First-principles data

With r2SCAN on HSE06 geometries, we obtain for substitutional Mg in diamond cubic Si [Fd$\bar{3}$m, no. 227] (charge -1, spin 1/2, about C3v symmetry, nucleus: Si with 4 Si at 2.34 to 2.36 Å, 6.17 Å from the atom with the most spin, mean of 3 alike) a spin-up minus spin-down electron count in the atom's Voronoi cell of 0.018 electrons.